amorphous InGaZnO4, O atom (bonded to 3 In and 1 Zn; 3.47 Å from the defect) at an O vacancy (charge 0; the missing O was bonded to 2 In and 2 Zn; nearest metals In at 1.7 Å, Zn at 1.8 Å, In at 2.4 Å, Ga at 3.0 Å and Zn at 3.5 Å) by LAK on r²SCAN geometries (remark: such values missed their lab check; a learned potential made the glass; includes a lasting rearrangement of the glass) -> ¹⁷O C_Q 1.49 MHz